First-principles data

With PET-OMat-S (machine-learned potential), we obtain for half-Heusler HfNiSi ([001] axis strained uniaxially by +2.25%) a strain-induced change in total energy of 5.987 meV/atom and a uniaxial stress (tension positive) of 5.218 GPa.

Calculations on a sheet of Ga2SeS (+2% biaxial strain in its plane) with GGA-PBE yield a strain-induced change in total energy of 5.730 meV/atom and a mean in-plane stress (σxx + σyy)/2 (negative in compression) of 1.641 N/m.

Calculations on a sheet of InSe (+1% biaxial strain in its plane) with vdW-DF-cx yield a strain-induced change in total energy of 1.373 meV/atom and a mean in-plane stress (σxx + σyy)/2 (negative in compression) of 0.659 N/m.

With MACE-MPA-0+D3(BJ) (machine-learned potential), we obtain for YErV2O8 (space group I-4, #82) ((001) in-plane biaxial strain of +1.5%) a strain-induced change in total energy of 4.466 meV/atom and a mean biaxial stress (tension positive) of 3.917 GPa.

With GGA-PBEsol, we obtain for L12 ScIn3 ([111] axis strained uniaxially by -1.2%) a strain-induced change in total energy of 0.932 meV/atom and a uniaxial stress (tension positive) of -1.028 GPa.

Calculations on GeTiO4 (space group P-3m1, #164) ([11-20] axis strained uniaxially by +0.75%) with rigid-ion Morse (force field) yield a strain-induced change in total energy of 0.327 meV/atom and a uniaxial stress (tension positive) of 0.621 GPa.

With SevenNet-l3i5 (machine-learned potential), we obtain for IrCo5 (space group Amm2, #38) ((100) in-plane biaxial strain of -2%) a strain-induced change in total energy of 12.70 meV/atom and a mean biaxial stress (tension positive) of -9.164 GPa.

With GFN1-xTB (tight binding), we obtain for InGa2AlP4 (space group Pm, #6) ((010) in-plane biaxial strain of +0.5%) a strain-induced change in total energy of 0.475 meV/atom and a mean biaxial stress (tension positive) of 0.678 GPa.

With MEAM (force field), we obtain for AlN (space group F-43m) (-1% biaxial strain in the (111) plane) a strain-induced change in total energy of 2.539 meV/atom and a mean biaxial stress (tension positive) of -3.972 GPa.

Calculations on InGaO3 (space group R3c, #161) ((0001) in-plane biaxial strain of -3%) with MACE-MPA-0 (machine-learned potential) yield a strain-induced change in total energy of 24.36 meV/atom and a mean biaxial stress (tension positive) of -11.74 GPa.

With GGA-PBEsol, we obtain for a sheet of GeS (uniaxially strained in-plane by -1.2%, normal to a shortest lattice vector) a strain-induced change in total energy of 0.222 meV/atom and a uniaxial stress (tension positive) of -0.172 N/m.

With PET-OMAD-S (machine-learned potential), we obtain for RbKTiCl6 (space group F-43m, #216) ([001] axis strained uniaxially by +0.5%) a strain-induced change in total energy of 0.032 meV/atom and a uniaxial stress (tension positive) of 0.074 GPa.

Calculations on Ruddlesden-Popper Ba2RuO4 (under uniaxial strain of +2% in the [100] direction, other dimensions fixed) with MACE-MPA-0 (machine-learned potential) yield a strain-induced change in total energy of 2.536 meV/atom and a uniaxial stress (tension positive) of 2.488 GPa.

Calculations on In3GaP4 (space group R3m, #160) ([0001] axis strained uniaxially by +2%) with GGA-PBE yield a strain-induced change in total energy of 3.284 meV/atom and a uniaxial stress (tension positive) of 2.170 GPa.

With PET-MAD-S 1.6 (machine-learned potential), we obtain for KInTe2 (space group I4/mcm, #140) ((110) in-plane biaxial strain of +1.5%) a strain-induced change in total energy of 2.271 meV/atom and a mean biaxial stress (tension positive) of 0.669 GPa.

Calculations on β-tridymite SiO2 (space group P63/mmc) (-2% biaxial strain in the (11-20) plane) with non-SCC DFTB (tight binding) yield a strain-induced change in total energy of 9.586 meV/atom and a mean biaxial stress (tension positive) of -4.675 GPa.